compound & space group & case & theory & remark & result \\
\hline
ferroelectric orthorhombic HfO$_2$ & - & Lu dopant on a Hf site (LuHf), charge +1, spin 1, about C1 symmetry, nucleus: Lu with 7 O at 2.13 to 2.39 Å, part of the defect, 2.35 Å from the atom with the most spin & PBEsol on HSE06 geometries & a lower, rearranged state exists; the electron may be partly the host's own; the isotropic part lacks core polarization & isotropic ¹⁷⁵Lu hyperfine coupling a -7.14 MHz; axial ¹⁷⁵Lu hyperfine coupling b (A∥ = a + 2b) 5.16 MHz \\
bare β-Ga2O3(010) & - & ordered monolayer of the carboxylic acid C9H18O2 (R-COOH → RCOO* + H*, R = octyl, H* on a surface anion), 1.46 molecules per nm², 1 per cell & rev-vdW-DF2 & - & number of gauche bonds in the tails 0 per cell; mean number of bonds to the surface 2 per molecule; mean bond length from the molecule's O to the surface's Ga 1.94 Å \\
Si(100)-(2×1), with one F on each dimer atom & - & N atom (in C9H17N2Zr; bonded to 2 C and Zr; one of 2 alike) of reacted ZrCp(NMe2)3 (split into C9H17FN2Zr (with F from the slab, on F) and C2H6N (on Si)), coverage 0.85 per nm² & PBEsol ΔSCF on r²SCAN+rVV10 geometries & its lab check passed, but had no case like this; other products may be lower & core-level N 1s binding energy (from the vacuum level of the adsorbate-free surface, calibrated to one measured line) 403.36 eV \\
CoSi & P213 & B20 structure, in tension along [110], other stresses relaxed & r2SCAN meta-GGA & - & strain energy (at 1% tensile strain) 1.0 meV/atom; strain energy (at 2.5% tensile strain) 6.3 meV/atom; strain energy (at 5% tensile strain) 24.1 meV/atom; strain energy (at 7.5% tensile strain) 51.1 meV/atom; strain energy (at 10% tensile strain) 85.2 meV/atom; strain energy (at 12.5% tensile strain) 124.2 meV/atom \\
baddeleyite (ZrO$_2$) & - & Sc–Ta defect pair (ScZr–TaZr), lowest-energy configuration for each charge state & DD-r²SCAN & the supercell may bias an open shell's anisotropy; not checked against measurements & slope of the formation energy with tensile biaxial strain in the (001) plane (charge -1, Fermi level at the valence band top) 27 meV/%; slope of the formation energy with tensile strain under uniaxial stress along [100] (charge -1, Fermi level at the valence band top) -35 meV/% \\
the first intermediate in the aqueous oxidation of the Si-H bond of Si(SiH3)2(OH)-H (a cluster model of silicon) by H2O2 with HCl & - & 3 further explicit waters, etchant at 1 mol/L, its parts already together, multistep oxidation; at this point: adduct & ωB97M-V/SMD//B3LYP-D4 & - & Si-H Wiberg bond order (bond to the leaving group) 0.93; intrinsic atomic orbital charge on the central Si 0.58 e; intrinsic atomic orbital charge on the leaving H -0.12 e \\
amorphous phase of In-Ga-Zn-O with 3:2:1 cation stoichiometry & - & Ga atom (bonded to 5 O; 3.55 Å from the defect) at interstitial H (charge -1; as H on metal; nearest metals Zn at 1.7 Å, Zn at 1.8 Å, Ga at 3.1 Å, Zn at 3.1 Å and Ga at 3.2 Å) & r2SCAN meta-GGA & not checked against measurements; a learned potential made the glass; usually not the lowest form at this charge; without the cell's charged background, about 0.2 eV higher per unit of positive charge; with the core hole its sign may differ & initial-state Ga 1s binding-energy shift (relative to its element's mean in the defect-free film) 0.44 eV; initial-state Ga 1s binding-energy shift (relative to the same atom without the defect) -0.02 eV \\
C$_2$H$_2$* → CHC* + H* on Al-precovered Al/Rh-terminated RhAl(110) (15.8 Al/nm²) & - & periodic surface cell of 1.01 square nanometres & harmonic transition-state theory on r²SCAN+rVV10//rev-vdW-DF2 & the same calculation in rev-vdW-DF2 missed its lab check on clean surfaces' barriers; the surface itself rearranges & log10 of the forward rate constant in s⁻¹ (200 °C) -5.3; log10 of the forward rate constant in s⁻¹ (300 °C) -2.1; log10 of the forward rate constant in s⁻¹ (400 °C) 0.2; log10 of the reaction probability per collision from the gas (300 °C) -0.7 \\
bare bixbyite In2O3(111) & - & Zr atom (in Cl3Zr; bonded to 3 Cl, and to 3 O of the surface) of reacted ZrCl4 (split into Cl3Zr (on In and O) and Cl (on In)), coverage 0.56 per nm² & r²SCAN ΔSCF on r²SCAN+rVV10 geometries & not checked against measurements; other products may be lower; less sure for a transition metal in a compound & core-level Zr 3d5/2 binding-energy shift (relative to Zr bonded to 4 Cl in gaseous ZrCl4) -1.93 eV; initial-state part of the Zr 3d5/2 shift (relative to Zr bonded to 4 Cl in gaseous ZrCl4) -0.65 eV; final-state (screening) part of the Zr 3d5/2 shift (relative to Zr bonded to 4 Cl in gaseous ZrCl4) -1.28 eV \\
bare Al(111) surface & - & reaction TaCl5 → TaCl4* + Cl* (dissociative adsorption), 1.10 nm² simulation cell & RPBE//r²SCAN+rVV10 & r2SCAN+rVV10 missed its lab check on barriers & activation barrier (from the adsorbed state) 0.04 eV; transition-state energy (relative to the separated reactants) 0.15 eV; reverse barrier 0.40 eV; overall barrier (largest rise from any state to a later one) 0.15 eV \\
dissociation of adsorbed NH$_3$ into NH$_2$* and H* on Ir(211) bearing 1.6 hexafluoroacetylacetonate per nm² & - & 1.82 nm² cell, hfac: hexafluoroacetylacetonate & harmonic transition-state theory on rev-vdW-DF2 & this method missed its lab check on clean surfaces' barriers & log10 of the forward rate constant in s⁻¹ (200 °C) 2.4; log10 of the forward rate constant in s⁻¹ (300 °C) 4.3; log10 of the forward rate constant in s⁻¹ (400 °C) 5.6; log10 of the backward rate constant in s⁻¹ (300 °C, per site at unit coverages) 0.7 \\
amorphous InGaZnO$_4$ surface model (OH coverage = 6.9 nm⁻²) & - & gain peak (mostly the antisymmetric C-H stretch of CH2 bonded to C and O) in the infrared difference spectrum (after less before, reacting groups only, field normal to the surface, 20 cm-1 line width) of the step O-H* + Si(OEt)4 → O-Si(OEt)3* + EtOH, slab model with a cell area of 1.2 nm² & r²SCAN+rVV10 & not checked against measurements; one small patch, and a learned potential made the glass; the product may have lower forms & infrared intensity gained (per cell, as that of one line of the same height) 10 km/mol \\
monolayer WSe$_2$ capped with amorphous HfO$_2$ & - & W atom (bonded to 5 Se at 2.49 to 2.54 Å and 1 W at 3.09 Å; 2.5 Å from the defect's centre; 3.1 Å into the monolayer WSe2 from the other interface) at a Se vacancy (charge -1; spin moment 1 μB; 1.6 Å into the monolayer WSe2 from the interface) in a stack & PBEsol ΔSCF on HSE06+D3(BJ) geometries & atoms' shifts narrowly missed their lab check; one small model of the interface & initial-state part of the W 4f shift (relative to the mean line inside the monolayer WSe2 without the defect) -0.53 eV; final-state (screening) part of the W 4f shift (relative to the mean line inside the monolayer WSe2 without the defect) -0.05 eV \\
thermal ALD of Ti5Si3 on Si/Ti-terminated Ti5Si3(0001) from Ti(N(CH3)2)2Cl2, then SiH2Cl2 & - & doses: 10 Pa for 2 s then 100 Pa for 10 s, with 5 s purges & a mean-field microkinetic model on r²SCAN+rVV10//rev-vdW-DF2 (worse than guessing on published processes) & this model missed its lab check; growth from the precursor alone may be false; the model has no sink for the precursor's carbon, so any that stays limits growth; some by-products' volatility is assumed; etching; that may be false, as this functional puts deposition too far uphill & net Si growth per cycle (300 °C) -0.61 atoms/nm²; net Ti growth per cycle (300 °C) -1.0 atoms/nm² \\
diamond (C) & - & substitutional Tc impurity (TcC), total spin moment of 1 μB in the 0 charge state and 0 μB in the -1 charge state & r2SCAN meta-GGA & - & mass-weighted displacement ΔQ between the charge states (0/-1) 0.18 amu^½ Å; largest displacement of an atom between the charge states (0/-1) 0.01 Å \\
amorphous In-Zn oxide (In:Zn = 1:5) & - & O atom (bonded to 2 In and 2 Zn at 1.95 to 2.37 Å), defect-free, quenched sample 4 & r²SCAN with semicore states & such values missed their lab check; a learned potential made the glass & quadrupole coupling C_Q of ¹⁷O -2.15 MHz \\